{"compound": "Cd₄AsI₅", "space_group": "P3m1", "method": "r2SCAN+rVV10", "net magnetic moment μ [μB per atom]": 0.00}
{"compound": "BiMgZnSc₃S₈", "space_group": "R3m", "method": "HSE06", "net magnetic moment μ [μB per atom]": 0.00}
{"compound": "TmMgGa", "space_group": "P-62m", "method": "r2SCAN", "remark": "4f moments left out", "net magnetic moment μ [μB per atom]": 0.00}
{"compound": "barium iodate", "space_group": "C2", "method": "r2SCAN+rVV10", "net magnetic moment μ [μB per atom]": 0.00}
{"compound": "KGaAl₆", "space_group": "R3̄m", "method": "r2SCAN", "net magnetic moment μ [μB per atom]": 0.00}
{"compound": "CsFeF6", "space_group": "R-3", "method": "HSE06", "remark": "the magnetic order is undecided", "net magnetic moment μ [μB per atom]": 0.00}
{"compound": "BaCaSi", "space_group": "P4/nmm", "method": "r2SCAN+rVV10", "net magnetic moment μ [μB per atom]": 0.00}
{"compound": "CaAu2O4", "space_group": "I41/a", "method": "r2SCANh", "net magnetic moment μ [μB per atom]": 0.00}
{"compound": "CaYInTe₃", "space_group": "P3m1", "method": "r2SCAN", "net magnetic moment μ [μB per atom]": 0.00}
{"compound": "BaHfTe₃", "space_group": "Pnma", "method": "r2SCANh", "net magnetic moment μ [μB per atom]": 0.00}
{"compound": "yttrium orthoborate", "space_group": "R3̄c", "method": "r2SCAN", "net magnetic moment μ [μB per atom]": 0.00}
{"compound": "CsRbHfMoN₄", "space_group": "P2₁3", "method": "r2SCAN", "net magnetic moment μ [μB per atom]": 0.00}
{"compound": "Sn₂Sb", "space_group": "P3̄m1", "method": "r2SCAN+rVV10", "net magnetic moment μ [μB per atom]": 0.00}
{"compound": "BaAgCrTeO₆", "space_group": "F4̄3m", "method": "r2SCAN", "net magnetic moment μ [μB per atom]": 0.00}
{"compound": "distrontium rhodate", "space_group": "I4₁/acd", "method": "r2SCAN", "remark": "the magnetic order is undecided", "net magnetic moment μ [μB per atom]": 0.14}
{"compound": "Cu₂In₆O₅Br₅", "space_group": "Pmmn", "method": "r2SCAN", "net magnetic moment μ [μB per atom]": 0.00}
{"compound": "KPrSnSe₃", "space_group": "P3m1", "method": "r2SCAN+rVV10", "remark": "4f moments left out", "net magnetic moment μ [μB per atom]": 0.00}
{"compound": "InGaO3", "space_group": "R3c", "method": "r2SCAN", "net magnetic moment μ [μB per atom]": 0.00}
{"compound": "calcium chromate(V)", "space_group": "C2/c", "method": "PBEsol", "net magnetic moment μ [μB per atom]": 0.15}
{"compound": "LiBaN", "space_group": "P4₂/mmc", "method": "r2SCAN+rVV10", "net magnetic moment μ [μB per atom]": 0.00}
{"compound": "TiNbO₄", "space_group": "P2₁2₁2", "method": "r2SCAN", "net magnetic moment μ [μB per atom]": 0.17}
{"compound": "Cu₂ZnIn₂S₅", "space_group": "Cm", "method": "HSE06", "net magnetic moment μ [μB per atom]": 0.00}
{"compound": "Li₂Mg₇H₈Te₄", "space_group": "I4̄", "method": "r2SCAN", "net magnetic moment μ [μB per atom]": 0.00}
{"compound": "Ba₂Ni₂Cu", "space_group": "R3̄m", "method": "r2SCAN", "net magnetic moment μ [μB per atom]": 0.00}